We ran r²SCAN on a Ga atom (with a share of the trapped electrons; neighbours O at 1.91, 1.99 and 2.03 Å; H at 1.72 Å; nearest metal In at 2.75 Å; 1.72 Å from the defect) at an O vacancy holding one H (charge -1; as H on metal; the missing O was bonded to 1 In and 2 Ga; nearest metals In at 1.9 Å, Ga at 2.0 Å, Ga at 2.8 Å, Ga at 3.5 Å and Ga at 3.6 Å) in amorphous In-Ga oxide (In:Ga = 1:5) (remark: a learned potential made the glass; it may ionize in a larger cell; metals trap two of the electrons, and in HSE06 such forms are almost never as stable as charge +1) and found that its defect-induced increase in the s-electron population of the atom's sphere is 0.12.